formula	case	method	ΔE_vac relative to the adsorbate-free surface [eV]
α-cristobalite SiO₂(101) surface with 4.9 single silanol groups per nm²	intact adsorbed MoOCl4, adsorbate coverage of 0.61 per nm²	r2SCAN on r2SCAN+rVV10 geometries	0.25